Within r2SCAN+rVV10, the reaction Si-F + HCl → Si-Cl + HF of one molecule with one Si-F bond in fluorosilicate glass (SiOF) with 7% F (modelled as Si36F8O68) (at one 1.57 Å bond picked as typical, with the attacked Si bonded to 1 F and 3 O, and the leaving F to 1 Si) (remark: this method missed its lab check on reaction energies; the glass is a bond-switching model) is found to have a reaction energy E$_{rxn}$ (w.r.t. the isolated molecule and bare glass, by-product outgassed, negative if downhill) of 0.64 eV.
Cu_3 on monolayer h-BN (most favorable adsorption geometry found, cluster unreacted with the surface) was studied in r2SCAN+rVV10 (remark: this method missed its lab check), where its E$_b$/n relative to isolated adatoms (positive = attractive) equals 1.17 eV, its energy cost of splitting off one atom as an isolated adatom equals 1.36 eV, its formation energy per atom relative to the bulk metal equals 2.39 eV and its E$_b$/n relative to isolated gas-phase atoms (positive = bound) equals 1.75 eV.
the aqueous conversion of [Al(C6H6O7)(H2O)3]⁺ (octahedral, singlet, ligand bound by 1 alcohol OH and 2 carboxyl O, protonated at carboxyl O and coordinated alcohol O) to [Al(C6H7O7)(OH)(H2O)4]⁺ (octahedral, singlet, ligand bound by 1 carboxyl O, protonated at alcohol O and carboxyl O ×2) (balanced by liquid water; ligand, in any protonation state: citrate) was studied in PBE0-D3(BJ)/SMD//B3LYP-D4 with no outer waters (remark: not checked against measurements), where its standard Gibbs energy change at 25 °C equals 46.0 kJ mol⁻¹.
An O atom (bonded to 3 In; 2.98 Å from the defect) at an O vacancy holding one H (charge +1; as H on metal; the missing O was bonded to 1 In and 2 Zn; nearest metals In at 1.8 Å, Zn at 2.1 Å, Zn at 2.7 Å, In at 3.6 Å and In at 3.6 Å) in amorphous In-Zn oxide (In:Zn = 5:1) was studied in LAK on r2SCAN geometries (remark: such values missed their lab check; a learned potential made the glass), where its electric quadrupole coupling constant C_Q of the O-17 nucleus equals 5.10 MHz.
the superlattice extrinsic stacking fault on (1 1 1) with displacement vector 1/3[-1 -1 2] on each of two planes in L12 Al3Li was studied in PBEsol + Landauer transport (remark: the same calculation in r2SCAN missed its lab check on pure metals' clean boundaries), where its resistance-area product equals 0.433 fΩ m², its mean electron reflection probability equals 28.5 % and its Landauer G/A equals 0.6575 ×10¹⁵ S/m².
The reaction Y-O + H2O → Y-OH + H-O of one molecule with one Y-O bond in Y$_2$Si$_2$O$_7$ with an amorphous structure (for one 2.32 Å bond chosen for a low-energy transition state, attacked Y bonded to 8 O, leaving O bonded to 1 Si and 2 Y at 100° and 163° to that bond) was studied in rev-vdW-DF2 on r2SCAN+rVV10 geometries (remark: not checked against measurements; a learned potential made the glass; other bonds change too; the search is unsure in glasses with a metal), where its encounter complex energy relative to the infinitely separated molecule and glass equals -1.52 eV.
Within PBEsol ΔSCF on r2SCAN geometries, a carbon dopant on an oxygen site complexed with a carbon dopant on an oxygen site in alpha-aluminum(III) oxide (charge +2, atom: Al with 4 O at 1.73 to 2.16 Å and 2 C at 2.06 to 2.07 Å, 2.1 Å from the defect) (remark: such values missed their lab check, which had only other elements) is found to have a binding-energy shift of the Al 2p photoemission peak from its position in the defect-free material of 0.97 eV.
The etch step (*Si)SiBr3 + HF(g) + H2O(g) → *SiH + H2O(g) + SiBr3F(g) (HF breaking the last Si-Si back bond, with H2O as the proton's relay) on mono-H-terminated Si(111), one H per top-layer Si (1.15 nm² surface cell) was studied in r2SCAN+rVV10 (remark: this method missed its lab check on barriers; a higher saddle may lie on the way; the saddle covers only a later part of the step), where its E(TS) − E(adsorbed state) equals 1.85 eV and its transition-state energy relative to the separated reactants equals 1.08 eV.